compound, symmetry, functional, remark, enthalpy of mixing ΔH_mix from the R-3c end members LaGaO3 and YGaO3 [meV/atom]
LaYGa2O6, #155, DFT-LDA, doubtful: the cell and its end members may not have kept one structure, 12.96